Simulation summary

SnMn2ZnO6 [No. 146], magnetic ordering: ferromagnetic / LC-ωPBE / total magnetic moment per atom: 0.80 μB/atom
Sn8PtNi7 [No. 164], uniaxial [1-100] strain of -2.25%, laterally clamped / hybrid DFT (HSE06) / average DOS within approximately ±0.4 eV of the Fermi level: 0.340 states/eV per atom / elastic strain energy: 5.049 meV/atom / applied uniaxial stress (σ > 0 for tension): -4.300 GPa
Sn2CdMgO6 [No. 146] / DFT (PBEsol) / atomic volume: 12.1 Å³ per atom
InCu2BSe4 [No. 42] / DFT (r2SCAN) / median optical transition energy: 3.949 eV / configurational energy (I-4 ordering taken as zero): -3.848 meV/atom
Mn2LaGeSi [No. 107], biaxial ε∥ = +1%, (001) plane / WC / average DOS within approximately ±0.2 eV of the Fermi level: 0.623 states/eV per atom / spin polarisation of the electronic states near the Fermi level: -13.06 % / largest local magnetic moment (spin contribution): 1.841 μ_B / E_MCA (positive: easy axis, negative: easy plane): 0.376 meV/atom / E_MCA/V (easy axis positive): 3.520 MJ/m³ / M_orb for the most magnetic atomic species: 0.045 μ_B
CdAl2O4 [P-42m], on the lattice of CdGa2O4 / DFT (PBEsol) / GH: 41.76 GPa / Young's modulus (Voigt–Reuss–Hill average): 107.6 GPa / elastic tensor component C11: 117.6 GPa / elastic tensor component C12: 81.04 GPa / elastic tensor component C13: 56.14 GPa
InGa2PAs2 [No. 156], biaxial ε∥ = -3%, (0001) plane / hybrid DFT (HSE06) / computed minimum direct band gap: 1.022 eV / elastic strain energy: 21.62 meV/atom / mean biaxial stress (tension positive): -5.715 GPa
CdZn2SSe2 [Imm2] / DFT (LDA) (remark: doubtful: it includes the strain energy of another functional's geometry) / E_f: -0.67 eV atom⁻¹
α-NbO2 [I41/a] / DFT (LDA) / computed VBM–CBM gap: 0.34 eV [measured: band gap 0.88 eV]
Cu7Ni3 [No. 12] / BEEF-vdW / computed VBM–CBM gap: 0.00 eV
PdCo2TiSi4 [No. 6] / WC (remark: doubtful: it includes the strain energy of another functional's geometry) / E_f: -0.48 eV atom⁻¹
CrCoS2Br2, nanosheet, uniaxially strained by -2% along a shortest lattice vector / DFT (PBEsol) / electron affinity (EA): 5.49 eV
delta-tungsten mononitride / TPSS / average DOS within approximately ±0.2 eV of the Fermi level: 0.513 states/eV per atom / average electron speed at the Fermi level: 7.080 10⁵ m/s
Zr5Si2C3 [No. 166], lattice fixed to that of Zr5Ga2C3 / DFT (r2SCAN) (remark: doubtful) / average DOS within approximately ±0.2 eV of the Fermi level: 0.295 states/eV per atom
Cr2V5Ti [No. 139] / DFT (r2SCAN) (remark: doubtful: a missing or small moment may come from starting with too little spin, or none) / atomic volume: 13.1 Å³ per atom
Pt3CrTi4 [No. 123] / AM05 / average DOS within approximately ±0.2 eV of the Fermi level: 1.038 states/eV per atom